Simulation summary

CuSSe2SnY (Cc), (100) biaxial strain, ε = +1.2% by r2SCAN → distance from Cu to its farthest first-shell neighbor 2.603 Å, relative change in the (100) interplanar spacing -0.566 %
BaO3Sr2 (P-3m1) by PBEsol (remark: without LO-TO splitting) → highest-frequency Γ mode without LO–TO splitting 424 cm^-1
Ni3C (R-3c), -1% biaxial strain in the (10-10) plane by PBEsol → cell volume per atom 9 Å3/atom
CaO6PbTi2 (P4mm) by r²SCAN+rVV10 → cell volume per atom 12 Å3/atom
Hg2STe (R3m) by M06-SX → theoretical bandgap 0.0 eV
nickel orthovanadate (Ni3V2O8) (P-1) by PBEsol+DMFT → maximum dynamically screened moment of a d shell in the paramagnetic state 1.851 μB, max. d-shell μ_inst 1.898 μB
CsIrO2 (P-3m1) by r2SCAN → crystal density 9.531 g/cm^3, average nearest-neighbor distance 2.348 Å, cell parameter a 3.338 Å, lattice constant c 6.449 Å, ⟨d⟩ from the O site to its 3 NNs 2.121 Å
AlSnTa2V2 (C2/m) by optB86b-vdW (remark: doubtful: it includes the strain energy of another functional's geometry) → alloy formation enthalpy from the Imma parent compounds TaVSn and TaVAl -13.55 meV/atom
Cu2S4SiSr (I-42m), (001) biaxial strain, ε = +2.4% by HISS → cell volume per atom 20 Å3/atom
LiZnPO4 (I-4) by HSE06 → theoretical bandgap 6.2 eV
Mo2Si8TiW (Pmmm) by PET-OMat-S (machine-learned potential) → bulk modulus B0 185 GPa
Sn3PtS7Te (R3m) by r2SCAN → lowest optical-branch frequency at the BZ center (negative for an imaginary mode) 63.81 cm^-1